Crystal; Space group; System; expt.; Theory; Remark; Static relative permittivity
RbK2H2F; #139; -; -; DFT-r2SCAN; -; 7
RbMgRhCl6; P312; -; -; DFT-PBEsol; -; 6
CsGaPH; P3m1; -; -; DFT-r2SCAN; -; 10
ordered Mg0.5Zn0.5O; #166; -; -; DFT-PBEsol; -; 17
β-cadmium diphosphide; -; -; -; DFT-PBEsol; -; 12
ordered Mg0.125Zn0.875S0.5Se0.5; #156; -; -; DFT-PBEsol; -; 9
BaB2PbO6; #148; (10-10) in-plane biaxial strain of +1%; -; DFT-r2SCAN; -; 13
ZrTaO4F; P2221; -; -; DFT-PBEsol; -; 26
Sn2CN4; #41; under uniaxial strain of +2.4% in the [001] direction, other dimensions fixed; -; DFT-PBEsol; -; 12
ringwoodite (dimagnesium silicate); -; biaxially strained by -3.6% in the (001) plane, cell otherwise fixed; unstrained Mg2SiO4 (Pnma): static permittivity 6.22; DFT-PBEsol; -; 7
ordered Zn1.5Cd0.5OS; #5; (001) in-plane biaxial strain of +3%; -; DFT-r2SCAN; doubtful; 11
ordered LiGaSe1.5Te0.5; #5; -; -; DFT-PBEsol; -; 9
SrCa3O4; P-43m; -; -; r2SCAN+D4; -; 7
RbCuO; I4/mmm; -; -; r2SCAN+D3(BJ)-ATM; -; 6
RbKGaF5; #47; -; -; r2SCAN+D4; -; 6
BaHCl2; P2/m; -; -; DFT-PBEsol; -; 8
Na3TeO3F3; #146; -; -; DFT-r2SCAN; -; 6
Lu3AgO6; #10; -; -; DFT-PBEsol; doubtful; 23
KGaSiSeS3; P1; -; -; DFT-PBEsol; -; 8
NaAgS; #67; -; -; DFT-PBEsol; -; 7
MgSe; P42/mnm; +1.6% biaxial strain in the (100) plane; -; GAM; -; 8
Be2ZnCdS4; Pm; -; -; DFT-r2SCAN; -; 8
FrLiHgS2; #119; -; -; r2SCAN+D3(BJ); -; 13
MgSc2GeO6; #146; -; -; DFT-r2SCAN; -; 15